DFT results

| Formula | System | Functional | Remark | Result |
|---|---|---|---|---|
| Σ43 (335)[1-10] symmetric tilt grain boundary in diamond-cubic Ge | - | DFT (r2SCAN) | not checked against measurements | work of cleaving the perfect crystal on the boundary's planes 2.37 J/m² |
| low-density amorphous InGaZnO₄ (5.24 g/cm³) | O atom (bonded to 1 Ga and 2 Zn; 3.06 Å from the defect) at interstitial H (charge -1; as H on metal; nearest metals Ga at 1.6 Å, Zn at 3.1 Å, Zn at 3.2 Å, Ga at 3.2 Å and Zn at 3.3 Å) | DFT (r2SCAN) | such values missed their lab check; a learned potential made the glass; usually not the lowest form at this charge | quadrupole coupling C_Q of ¹⁷O 5.73 MHz; field-gradient asymmetry η 0.53 |
| bare silicon (001) surface with a 2×1 reconstruction | gain peak (mostly the Si-H stretch of SiH3 bonded to C) in the infrared difference spectrum (after less before, reacting groups only, field normal to the surface, 20 cm-1 line width) of the step SiH4(g) → SiH3* + H* (at the two atoms of one dimer (bare Si and bare C)), 2.4 nm² cell | r2SCAN+rVV10 | not checked against measurements; this method's intensities are noisy on Si and Ge, and weak ones by twofold or more; the structure has an imaginary mode, so may not be a minimum; the product may have lower forms | infrared intensity gained (per cell, as that of one line of the same height) 31 km/mol |
| one palladium atom on an unsupported 1H-phase MoTe₂ monolayer with one tellurium vacancy on the upper side | where it lands from above, in a periodic sheet of 62 atoms | HSE06+rVV10 on r2SCAN+rVV10 geometries | - | highest filled level relative to the vacuum (on the atom's side) -5.28 eV; lowest empty level relative to the vacuum (on the atom's side) -3.94 eV |
| an adlayer of OH on Si-terminated TiSi(210) (axes b < c < a) | 0.97 nm² cell | r2SCAN+rVV10//rev-vdW-DF2 | not checked against measurements | mean formation energy per adsorbate (1.0 per nm², against H2O(g) and H2(g)) -0.98 eV; mean formation energy per adsorbate (4.1 per nm², against H2O(g) and H2(g)) -1.05 eV; mean formation energy per adsorbate (6.2 per nm², against H2O(g) and H2(g)) -1.01 eV |
| Ga/Gd co-substituted wurtzite AlN with cation-site fractions of 16.7% Ga and 16.7% Gd | stress-free, one quasi-random Al32Ga8Gd8N48 cell | r2SCAN+rVV10 | not checked against measurements | lattice constant a 3.239 Å; lattice constant c 5.140 Å |
| zinc-blende BP | In_B center, neutral, 1e20 defects/cm³ | r2SCAN + T-matrix and Boltzmann transport | this method missed its lab check | lattice thermal conductivity at 200 K 192 W/(m K); lattice thermal conductivity at 400 K 109 W/(m K); lattice thermal conductivity at 600 K 81.6 W/(m K) |
| free-standing (10-11) film of 3 cation layers cut from hexagonal (P-3m1) La2O3 | indexed on a 3.9 × 3.9 × 6.1 Å cell, bare | one-shot HSE06 on r2SCAN+rVV10 orbitals and geometries | not checked against measurements; the film left that phase as it relaxed, and what it became depends on the search; the k-mesh can miss a band edge | ionisation energy (face with the higher vacuum level) 3.78 eV; ionisation energy (face with the lower vacuum level) 2.99 eV; electron affinity (face with the higher vacuum level) 1.74 eV; electron affinity (face with the lower vacuum level) 0.96 eV; computed band gap (counting any surface states) 2.04 eV |